BeRbCl₃ [Cmc2₁], (010)-oriented surface, 6.9 Å thick by TASK (remark: doubtful) -> calculated bandgap energy 7.2 eV